InGaSe2 in R3m, sheet, 4 layers by PBE+D3(BJ) (remark: doubtful) → VBM depth below vacuum 4.96 eV
(11-20) GaAlNP surface in P3m1, 5.2 Å thick film by WC → VBM depth below vacuum 5.36 eV
(001) monoclinic zirconium(IV) oxide surface, 5.2 Å thick film by HSE06@PBE → VBM depth below vacuum 8.30 eV
ordered Cd$_{0.5}$Hg$_{0.5}$S, (11-20)-cut slab, roughly 8 Å in thickness, a {110} face of the cubic parent, outermost sulfur substituted with selenium by HSE06@PBE → VBM depth below vacuum 6.10 eV
(110) β-cristobalite silicon(IV) oxide surface in I-42d, 7.1 Å thick film by PBE+D3(BJ) → VBM depth below vacuum 8.10 eV; vs measured: SiO2 (amorphous): ionisation energy = 9.4 eV
BiSbTe$_3$, nanosheet by AM05 (remark: doubtful) → VBM depth below vacuum 5.00 eV
(10-10) wurtzite lithium bromide surface in P6$_3$mc, 10.7 Å thick film by DFT-PBE → VBM depth below vacuum 7.08 eV
In2TeSe in Cm, sheet, 1 layer by rev-vdW-DF2 → VBM depth below vacuum 5.85 eV
(0001) A-type yttrium sesquioxide surface, 5.9 Å thick film by HSE06@PBE → VBM depth below vacuum 7.59 eV
(11-20) BeGePAs surface in R3m, 9.5 Å thick film by DFT (LDA) → VBM depth below vacuum 5.28 eV
2H-WSSe, nanosheet, N = 4 layers by r2SCAN+D3(BJ) (remark: doubtful) → VBM depth below vacuum 5.81 eV
(100) ordered Hf$_{0.5}$Ti$_{0.5}$O$_2$ surface in C2/m, 5.1 Å thick film by WC → VBM depth below vacuum 5.69 eV
(0001) 2H-germanium surface, 13.2 Å thick hydrogen-passivated film by DFT-PBE → VBM depth below vacuum 4.11 eV
(10-10) ordered In$_{0.5}$Ga$_{0.5}$AlO$_3$ surface in P-3m1, 8.2 Å thick film by HSE06@PBE → VBM depth below vacuum 7.33 eV
ordered SnS$_{0.5}$Se$_{0.5}$, nanosheet by DFT (LDA) (remark: doubtful) → VBM depth below vacuum 4.71 eV
(010) ordered GaAs$_{0.5}$P$_{0.5}$ surface in Cm, 17.6 Å thick film by DFT-PBEsol → VBM depth below vacuum 5.03 eV
platinum disulphide (PtS$_2$), neutral Pt vacancy (V$_\text{Pt}$) in a sheet, supercell of 36 atoms at an in-plane biaxial strain of +2% by DFT-PBEsol → VBM depth below vacuum 5.59 eV
KScO2 in R-3m, (11-20) surface, 8.0 Å film by DFT (LDA) → VBM depth below vacuum 4.00 eV
(10-10) w-aluminium nitride surface, 10.7 Å thick film by r2SCAN+D3(BJ) → VBM depth below vacuum 5.80 eV; vs measured: AlN (P63mc): ionisation energy = 9.5 eV (air-exposed epitaxial film, unchanged after sputter and anneal, synchrotron ARUPS)
(11-20) ordered Ga$_{0.6}$Al$_{0.4}$P surface in R3m, 5.8 Å thick film by DFT-PBE → VBM depth below vacuum 5.56 eV
diarsenic triselenide (As$_2$Se$_3$), neutral Se vacancy (V$_\text{Se}$) (site 1 of 2) in a sheet, supercell of 30 atoms by HSEsol → VBM depth below vacuum 5.81 eV
(100) ordered Sn$_{0.5}$Ge$_{0.5}$O$_2$ surface in Cmmm, 9.7 Å thick film by DFT-PBE → VBM depth below vacuum 7.97 eV
(001) alpha-cristobalite germanium(IV) oxide surface, 7.2 Å thick film by DFT-PBEsol → VBM depth below vacuum 8.06 eV
(110) thortveitite-type magnesium diarsenate surface, 5.2 Å thick film by PBE+D3 → VBM depth below vacuum 7.29 eV